1. CuZn2Al (space group I4/mmm), neutral Zn vacancy defect (Vac_Zn), 36-atom supercell: v2-sregTM density of states within about 0.4 eV of the Fermi energy 0.340 states/eV per atom
2. Al3PO7 (space group R3m), neutral O vacancy (3-fold site), 33-atom cell: DD-r²SCANH calculated largest Eg near the Fermi energy 6.715 eV, calculated energy gap between occupied and unoccupied states 6.715 eV
3. PbSn3S4 (space group Pm), neutral S vacancy (site 2 of 4), 32-atom cell, from the pure elements: MS1 (remark: doubtful: it includes the strain energy of another functional's geometry) defect formation enthalpy ΔHf 1.8 eV
4. Cr2Hf2C3 (space group R3m): DFT (PBEsol) (remark: doubtful) E_form -0.4 eV per atom
5. Sn5Ge8Si (space group Imm2), Al-on-Ge substitution (Al_Ge) (site 6 of 8), 1-in-16 replacement: DFT (PBEsol) density of states within about 0.4 eV of the Fermi energy 0.141 states/eV per atom
6. alpha-NiMoO4, Ta-on-Ni substitution (Ta_Ni) (site 1 of 2), 1-in-4 replacement: DFT (PBEsol) (remark: doubtful: the moment doesn't fit the electron count, so bands are partly filled on this k-mesh) net spin magnetization integrated over the cell 3.509 Bohr magnetons, largest atomic spin magnetic moment 1.275 Bohr magnetons
7. RuRhCo (space group I4mm), (110) face, film 9.3 angstroms in thickness: BEEF-vdW density of states within about 0.2 eV of the Fermi energy 1.536 states/eV per atom, electron spin polarization in an energy window around EF -23.20 %, largest atomic spin magnetic moment 1.462 Bohr magnetons
8. Rb4Cd2PbSn (space group Amm2): vdW-DF-cx cell volume per atom 40 Å³ per atom
9. MgAg12Sn3 (space group P4/mmm), neutral Ag vacancy defect (Vac_Ag) (site 4 of 5), 32-atom supercell, referenced to the pure elements: r²SCAN-L (remark: doubtful: it includes the strain energy of another functional's geometry) defect formation enthalpy ΔHf 0.5 eV
10. Hf4CuAg3Ge8 (space group I-42m): DFT (PBEsol) E_form -0.4 eV per atom
11. Ti2MoGe2Si4 (space group C222), Sn-on-Ge substitution (Sn_Ge), 1-in-8 replacement: HSE06 hybrid DFT ΔE_sub 1.2 eV
12. Y2CuTe (space group Cmcm), (100) face, film 8.1 angstroms in thickness: WC vacuum work function 2.9 eV
13. Ti2PtCuAl2 (space group P-6m2), Mn substituting for Ti, 1 in 16: r²SCAN+rVV10 (remark: doubtful: the cells may be in different spin or electronic states, so their differences needn't come from the stated change) density of states within about 0.4 eV of the Fermi energy 0.587 states/eV per atom, electron spin polarization in an energy window around EF -4.70 %, net spin magnetization integrated over the cell 3.545 Bohr magnetons
14. scheelite HfGeO4, Mg-on-Hf substitution (Mg_Hf), 1-in-4 replacement: HSE06 hybrid DFT calculated largest Eg near the Fermi energy 3.857 eV, calculated energy gap between occupied and unoccupied states 1.594 eV, net spin magnetization integrated over the cell 2 Bohr magnetons, largest atomic spin magnetic moment 0.471 Bohr magnetons
15. HfZn3Al3 (space group R-3m): r2SCAN meta-GGA cell volume per atom 18 Å³ per atom
16. CaSc2Zn9 (space group C2/m), (100) face, film 12.8 angstroms in thickness: HSE06 hybrid DFT (remark: doubtful: it includes the strain energy of another functional's geometry) E_surf 1.2 J/m2